compound	symmetry	system	functional	result
Ni5Si	P-62m	-	vdW-DF-C09	electronic density of states near the Fermi level (within about 0.2 eV) 1.254 states/eV per atom
Ru2Ge	P63/mmc	-	r2SCAN	electronic density of states near the Fermi level (within about 0.2 eV) 0.921 states/eV per atom; electron spin polarization in an energy window around E_F -49.37 %; max. atomic spin moment m_s 1.169 μB
SrNiPdSn	P-6m2	-	r2SCAN	electronic density of states near the Fermi level (within about 0.2 eV) 0.571 states/eV per atom
USi3	Pm-3m	+1.5% biaxial strain parallel to (001), zero out-of-plane strain	HSE06	electronic density of states near the Fermi level (within about 0.2 eV) 0.539 states/eV per atom; average Fermi velocity 4.822 10⁵ m/s; strain energy 6.723 meV/atom; average of the two in-plane principal stresses (tension taken as positive) 4.503 GPa